| formula | space group | system | lab value | method | result |
|---|---|---|---|---|---|
| orthorhombic ClO2SbF6 | Cmm2 | - | - | r2SCAN+rVV10 | formation enthalpy -1.7 eV per atom |
| monoclinic calcium metavanadate (CaV2O6) | C2/m | - | - | r2SCAN+rVV10 | pressure dependence of the mean index of refraction d⟨n⟩/dP 13.10 10⁻³ per GPa; maximum stress-optic coefficient 19.61 per TPa; maximum acousto-optic figure of merit M2 for longitudinal waves 26.51 10⁻¹⁵ s³/kg; maximum Brillouin figure of merit n⁷p²/(ρv) 1701 10⁻⁹ m² s/kg |
| cubic Cs2SCl6 | Fm-3m | - | - | DFT-LDA | TDDFT absorption depth at 30.4 nm 157.8 nm; TDDFT absorption depth at 58.4 nm 9.5 nm; reflectivity at 30.4 nm (TDDFT) 0.42 %; reflectivity at 58.4 nm (TDDFT) 14.0 %; optical penetration depth at 30.4 nm divided by that at 58.4 nm 16.6 |
| Li3CuGeS4 | P-42m | - | - | HSE | theoretical Eg 1.4 eV |
| trigonal PdTeSe | P-3m1 | - | - | r2SCAN+rVV10 | formation enthalpy -0.3 eV per atom |
| Heusler InAu2La | - | - | - | r²SCAN | volume per atom 23 Å³/atom |
| monoclinic dibarium trisilicate (Ba2Si3O8) | P2_1/c | - | - | r²SCAN | net spin moment 0.0 μ_B/atom |
| RbAc2CuTeSe3 | Cmcm | temperature: 300 | - | Boltzmann equation in PET-MAD, on a structure that the potential relaxed and DFT didn't | mean LTC at 300 K (phonon Boltzmann equation, machine-learned force field) 0.72 W m-1 K-1; largest eigenvalue of the κl tensor at 300 K (MLIP + BTE) 1.00 W m-1 K-1; smallest principal value of the MLIP-based BTE lattice thermal conductivity tensor at 300 K 0.56 W m-1 K-1; max-to-min anisotropy ratio of the phonon thermal conductivity at 300 K from BTE calculations with a machine-learned force field 1.78; mean lattice contribution to the thermal conductivity at 300 K with all elements monoisotopic (Boltzmann equation, machine-learnt potential) 0.73 W m-1 K-1; average phonon linewidth-to-frequency ratio at 300 K from the Boltzmann transport equation with a machine-learned interatomic potential 5.3 % |
| α-lithium aluminate | R-3m | - | - | HSE | theoretical Eg 8.5 eV |
| triclinic SnPb2F6 | P-1 | - | - | r2SCAN+rVV10 | volume per atom 16 Å³/atom |
| rhombohedral Sc2PtKTe6 | R-3m | - | - | rev-vdW-DF2 | formation enthalpy -0.9 eV per atom |
| ScCu2Si2 | I4/mmm | - | - | PBEsol, at 300 K with vibrations | atomic volume at 300 K with phonon contributions (PBEsol) 14.43 Å³/atom |
| monoclinic Se2S2Cl2 | C2/c | - | - | r2SCAN+D4 | formation enthalpy -0.1 eV per atom |
| tetragonal Zr2SiSb3 | P-4m2 | - | - | r²SCAN | theoretical density 7.18 g/cm3; D(EF) 0.27 per eV per atom |
| rhombohedral Ti3AgS6 | R-3 | - | - | r2SCAN+rVV10 | formation enthalpy -1.4 eV per atom |
| orthorhombic MoZnTeO6 | P2_12_12 | wavelength: 1550 | - | crystal optics for second-harmonic generation (r2SCAN's bands, shifted to HSE06's gap) | spatial walk-off in the optimum phase-matching direction for SHG of 1550 nm light 7.8 °; optical anisotropy Δn (1550 nm) 0.262; shortest phase-matched second-harmonic wavelength 302 nm |
| orthorhombic sodium tellurate (Na2TeO4) | Imma | - | - | HSE | theoretical Eg 3.4 eV |
| trigonal CdCs4C16 | P-3m1 | - | - | r²SCAN | minimum plasma energy over polarizations 0.31 eV; solar absorptance of a flat surface 58 %; Q_LSP (−ε′/ε″) at 633 nm 0.77; reflectance (633 nm) 37 %; visible light transmission (VLT) at 10 nm film thickness 90 %; polarization-dependent reflectance difference (633 nm) 20 points |
| hexagonal Mo3HgTe2Se4 | P-6m2 | - | - | r2SCAN+rVV10 | εs 15 |
| KLaHg2Se4 | P-3m1 | - | - | r2SCAN+rVV10 | theoretical Eg (direct) 0.59 eV |
| ilmenite-type cadmium metastannate | - | - | band gap 3.07 eV (ilmenite); CdSnO3 (perovskite type, Pnma): density 7.615 g/cm³ (X-ray cell volume) | HSE | theoretical Eg (direct) 2.91 eV; theoretical density 7.14 g/cm3; formation energy with respect to competing phases 5 meV atom⁻¹ |
| B2 RuYb | - | - | - | r²SCAN | maximum local magnetic moment 0.64 μB; Js 0.00 T; spin polarization ratio at the Fermi energy (absolute value) 0.0 %; energy by which FM order is favored over the best competing order -11 meV per magnetic atom |
| orthorhombic CdLi2SiO4 | Pnma | - | - | r²SCAN | theoretical density 4.11 g/cm3; formation energy with respect to competing phases -26 meV atom⁻¹; crystal binding energy relative to isolated atoms 4.92 eV per atom |
| hexagonal LiK4CsSb2 | P6_3/mmc | - | - | an independent-particle absorption spectrum (r2SCAN+rVV10, shifted to HSE06's gap) | maximum theoretical power conversion efficiency (PCE) of a solar absorber layer 50 nm thick 15.3 %; optical anisotropy Δn (589 nm) 0.566; refractive index at 589 nm 3.22; theoretical energy of the absorption threshold above the fundamental gap 0.21 eV |